First-principles data

MACE-MPA-0 (machine-learned potential) gives HfMo2CrN4 (P3m1) (remark: without LO-TO splitting) a highest phonon wavenumber at q = 0 (without LO–TO splitting) of 549 cm^-1.